Crystal & System & Functional & Remark & Result \\
\hline
bare (10-10) surface of AlN & ordered monolayer of the sulfonic acid C12H26O3S (R-SO3H → RSO3* + H*, R = dodecyl, H* on a surface anion), coverage 4.32 molecules nm⁻², 2 per surface cell & optB88-vdW on rev-vdW-DF2 geometries & not checked against measurements & energy change per molecule on reaction of the gas with the uncoated surface (negative if energy is released) -5.82 eV \\
pristine (110) facet of Ta & ordered monolayer of the alcohol C12H26O (R-OH → RO* + ½ H2, R = dodecyl), coverage 4.35 molecules nm⁻², 1 per surface cell & BEEF-vdW on rev-vdW-DF2 geometries & not checked against measurements & energy change per molecule on reaction of the gas with the uncoated surface (negative if energy is released) -2.73 eV; work function of the surface without the monolayer 5.01 eV \\
pristine (0001) facet of Co & ordered monolayer of the carboxylic acid C19H38O2 (R-COOH → RCOO* + ½ H2, R = octadecyl), coverage 5.44 molecules nm⁻², 2 per surface cell & rev-vdW-DF2 & not checked against measurements & energy change per molecule on reaction of the gas with the uncoated surface (negative if energy is released) -2.47 eV; energy change per unit area on reaction of the gas with the uncoated surface (negative if energy is released) -13.4 eV/nm²; work function of the surface without the monolayer 5.23 eV \\
pristine (111) facet of Pt & ordered monolayer of the sulfonic acid C18H38O3S (R-SO3H → RSO3* + ½ H2, R = octadecyl), coverage 4.28 molecules nm⁻², 2 per surface cell & optB88-vdW on rev-vdW-DF2 geometries & not checked against measurements; includes a rearrangement of the surface & energy change per molecule on reaction of the gas with the uncoated surface (negative if energy is released) -2.75 eV \\
bare (10-10) surface of GaN & ordered monolayer of the carboxylic acid C19H38O2 (R-COOH → RCOO* + H*, R = octadecyl, H* on a surface anion), coverage 4.06 molecules nm⁻², 2 per surface cell & rev-vdW-DF2 & not checked against measurements & energy change per molecule on reaction of the gas with the uncoated surface (negative if energy is released) -4.48 eV; energy change per unit area on reaction of the gas with the uncoated surface (negative if energy is released) -18.2 eV/nm² \\
pristine (111) facet of Ag & ordered monolayer of the thiol C12H23F3S (R-SH → RS* + ½ H2, R = 12,12,12-trifluorododecyl), coverage 3.97 molecules nm⁻², 2 per surface cell & BEEF-vdW on rev-vdW-DF2 geometries & not checked against measurements; without the metal adatoms that real thiolates bind & energy change per molecule on reaction of the gas with the uncoated surface (negative if energy is released) -1.06 eV \\
α-Al2O3 (surface orientation (1-102), no adsorbates) & ordered monolayer of the thiol C8H18S (R-SH → RS* + H*, R = octyl, H* on a surface anion), coverage 2.74 molecules nm⁻², 2 per surface cell & rev-vdW-DF2 & not checked against measurements & energy change per molecule on reaction of the gas with the uncoated surface (negative if energy is released) -1.93 eV; energy change per unit area on reaction of the gas with the uncoated surface (negative if energy is released) -5.3 eV/nm² \\
(001) face of bare monoclinic ZrO2 & ordered monolayer of the thiol C10H5F17S (R-SH → RS* + H*, R = 1H,1H,2H,2H-perfluorodecyl, H* on a surface anion), coverage 2.48 molecules nm⁻², 2 per surface cell & r2SCAN+rVV10 on rev-vdW-DF2 geometries & not checked against measurements; the surface may rebuild to a lower form; includes a rearrangement of the surface & energy change per molecule on reaction of the gas with the uncoated surface (negative if energy is released) -2.62 eV \\
bare (100) surface of TiN & ordered monolayer of the phosphonic acid C18H39O3P (R-PO(OH)2 → RPO3H* + ½ H2, R = octadecyl), coverage 4.48 molecules nm⁻², 2 per surface cell & r2SCAN+rVV10 on rev-vdW-DF2 geometries & not checked against measurements & energy change per molecule on reaction of the gas with the uncoated surface (negative if energy is released) -4.93 eV; work function of the surface without the monolayer 2.78 eV \\
pristine (111) facet of Au & ordered monolayer of the sulfonic acid C10H5F17O3S (R-SO3H → RSO3* + ½ H2, R = 1H,1H,2H,2H-perfluorodecyl), coverage 2.29 molecules nm⁻², 1 per surface cell & BEEF-vdW on rev-vdW-DF2 geometries & not checked against measurements; without the herringbone reconstruction & energy change per molecule on reaction of the gas with the uncoated surface (negative if energy is released) -0.51 eV; work function of the surface without the monolayer 5.37 eV \\
pristine (0001) facet of Re & ordered monolayer of the thiol C4H10S (R-SH → RS* + ½ H2, R = butyl), coverage 3.81 molecules nm⁻², 1 per surface cell & rev-vdW-DF2 & not checked against measurements & energy change per molecule on reaction of the gas with the uncoated surface (negative if energy is released) -2.29 eV; energy change per unit area on reaction of the gas with the uncoated surface (negative if energy is released) -8.7 eV/nm²; work function of the surface without the monolayer 5.29 eV \\
bare (100) surface of MgO & ordered monolayer of the carboxylic acid C5H10O2 (R-COOH → RCOO* + H*, R = butyl, H* on a surface anion), coverage 4.55 molecules nm⁻², 2 per surface cell & optB88-vdW on rev-vdW-DF2 geometries & not checked against measurements & energy change per molecule on reaction of the gas with the uncoated surface (negative if energy is released) -1.99 eV \\
bare hexagonal La2O3(0001) & ordered monolayer of the phosphonic acid C12H27O3P (R-PO(OH)2 → RPO3H* + H*, R = dodecyl, H* on a surface anion), 2.99 molecules per nm², 2 per cell & r2SCAN+rVV10 on rev-vdW-DF2 geometries & not checked against measurements; protons moved, so the layer isn't quite the equation's product; includes a rearrangement of the surface & energy change per molecule on reaction of the gas with the uncoated surface (negative if energy is released) -4.85 eV \\
bare rutile TiO2(110) & ordered monolayer of the carboxylic acid C12H24O3 (R-COOH → RCOO* + H*, R = 11-hydroxyundecyl, H* on a surface anion), coverage 2.61 molecules nm⁻², 1 per surface cell & r2SCAN+rVV10 on rev-vdW-DF2 geometries & not checked against measurements; sensitive to the slab's thickness & energy change per molecule on reaction of the gas with the uncoated surface (negative if energy is released) -2.83 eV \\
bare (110) surface of NiAl & ordered monolayer of the phosphonic acid C8H19O3P (R-PO(OH)2 → RPO3* + H2, R = octyl), coverage 3.46 molecules nm⁻², 2 per surface cell & BEEF-vdW on rev-vdW-DF2 geometries & not checked against measurements; the molecules pull a cation off the surface, and may etch it & energy change per molecule on reaction of the gas with the uncoated surface (negative if energy is released) -3.06 eV \\
bare Rh(111) & ordered monolayer of the phosphonic acid C11H26NO3P (R-PO(OH)2 → RPO3H* + ½ H2, R = 11-aminoundecyl), 3.22 molecules per nm², 1 per cell & BEEF-vdW on rev-vdW-DF2 geometries & not checked against measurements & energy change per molecule on reaction of the gas with the uncoated surface (negative if energy is released) -1.84 eV; work function of the surface without the monolayer 5.37 eV \\
bare (110) surface of RuO2 & ordered monolayer of the amine C4H11N (R-NH2 → RNH2*, R = butyl), coverage 2.55 molecules nm⁻², 1 per surface cell & rev-vdW-DF2 & not checked against measurements; r2SCAN+rVV10's magnetism here may be an artefact; without spin, though the layer may be magnetic & energy change per molecule on reaction of the gas with the uncoated surface (negative if energy is released) -2.42 eV; energy change per unit area on reaction of the gas with the uncoated surface (negative if energy is released) -6.2 eV/nm² \\
pristine (111) facet of Pd & ordered monolayer of the amine C12H27N (R-NH2 → RNH2*, R = dodecyl), coverage 5.09 molecules nm⁻², 1 per surface cell & r2SCAN+rVV10 on rev-vdW-DF2 geometries & not checked against measurements; r2SCAN+rVV10's magnetism here may be an artefact & energy change per molecule on reaction of the gas with the uncoated surface (negative if energy is released) -1.83 eV; work function of the surface without the monolayer 5.34 eV \\
β-Si3N4(0001) (6.0 OH/nm², 6.0 NH/nm²) & ordered monolayer of the silanetriol C7H10O3Si (O-H* + R-Si(OH)3 → O-Si(OH)2R* + H2O, R = benzyl), coverage 4 molecules nm⁻², 2 per surface cell & optB88-vdW on rev-vdW-DF2 geometries & not checked against measurements; the silanes aren't cross-linked; the uncoated surface has a lower, rebuilt form & energy change per molecule on reaction of the gas with the uncoated surface (negative if energy is released) -1.08 eV \\
clean wurtzite ZnO(10-10) & ordered monolayer of the alcohol C12H26O (R-OH → RO* + H*, R = dodecyl, H* on a surface anion), coverage 3.98 molecules nm⁻², 2 per surface cell & r2SCAN+rVV10 on rev-vdW-DF2 geometries & not checked against measurements; protons moved, so the layer isn't quite the equation's product & energy change per molecule on reaction of the gas with the uncoated surface (negative if energy is released) -2.45 eV \\
bare CoSi2(111), ending in a Si-Co-Si trilayer & ordered monolayer of the amine C4H11N (R-NH2 → RNH2*, R = butyl), coverage 3.28 molecules nm⁻², 2 per surface cell & BEEF-vdW on rev-vdW-DF2 geometries & not checked against measurements; not every molecule is bonded to the surface & energy change per molecule on reaction of the gas with the uncoated surface (negative if energy is released) -0.89 eV \\
bare tetragonal SrTiO3(001), TiO2-ended & ordered monolayer of the carboxylic acid C7H6O2 (R-COOH → RCOO* + H*, R = phenyl, H* on a surface anion), 2.2 molecules per nm², 2 per cell & optB88-vdW on rev-vdW-DF2 geometries & not checked against measurements & energy change per molecule on reaction of the gas with the uncoated surface (negative if energy is released) -2.65 eV \\
bare (110) surface of RuAl & ordered monolayer of the carboxylic acid C7H5F9O2 (R-COOH → RCOO* + ½ H2, R = 1H,1H,2H,2H-perfluorohexyl), coverage 2.66 molecules nm⁻², 1 per surface cell & BEEF-vdW on rev-vdW-DF2 geometries & not checked against measurements; r2SCAN+rVV10's magnetism here may be an artefact & energy change per molecule on reaction of the gas with the uncoated surface (negative if energy is released) -1.37 eV; work function of the surface without the monolayer 4.91 eV \\
pristine (111) facet of Ni & ordered monolayer of the thiol C11H24OS (R-SH → RS* + ½ H2, R = 11-hydroxyundecyl), coverage 5.5 molecules nm⁻², 2 per surface cell & optB88-vdW on rev-vdW-DF2 geometries & not checked against measurements & energy change per molecule on reaction of the gas with the uncoated surface (negative if energy is released) -2.97 eV \\